First-principles data

bare Ru(0001) versus methylated amorphous SiO2 (a model of SiOCH), with 2.8 Si-CH3 and 1.4 OH per nm², initial uptake of RuO4 after the inhibitor iodoethane (100 Pa; a layer with a one-molecule gap in each cell wherever it stays), precursor at 10 Pa; transition-state theory on r2SCAN+rVV10 (no better than guessing on published processes) (remark: this method missed its lab check on sticking probabilities; first steps on ideal surfaces, not a film's selectivity; one patch of a glass that a learned potential made; the slab may have a lower form; this approach missed its lab check on selectivity; uptake on Ru(0001) may be too high; uptake on SiOCH may be too low); log10 of the Ru(0001)/SiOCH uptake rate ratio at 150 °C: 13.2; log10 of the Ru(0001)/SiOCH uptake rate ratio at 250 °C: 11.5; log10 of the Ru(0001)/SiOCH uptake rate ratio at 350 °C: 10.2